DFT results

r2SCAN meta-GGA run on C2LiN7Na4 in I4/mmm finished: calculated band gap = 3.30 eV
HSEsol run on pyrochlore O7Sn2Ta2 finished: calculated band gap = 2.29 eV
HSE06 hybrid DFT run on N2VW in Pbcm finished: calculated band gap = 1.23 eV
an optimally tuned hybrid run on α-aluminum fluoride in R-3c finished: calculated band gap = 14.54 eV [measured: band gap 11.0 eV (approximate value)]
HSE06 hybrid DFT run on LuB3O6 in Cc finished: calculated band gap = 6.98 eV
HSE06 hybrid DFT run on SiO2 (silica) in P21 finished: calculated band gap = 7.54 eV [measured: SiO2 (phase not stated): band gap 9.0 eV (indirect)]
r2SCAN meta-GGA run on As3GaIn2Mg2Se3Zn in Pmm2 finished: calculated band gap = 0.89 eV
r2SCAN meta-GGA run on CdGa2In7N9O in P1 finished: calculated band gap = 0.24 eV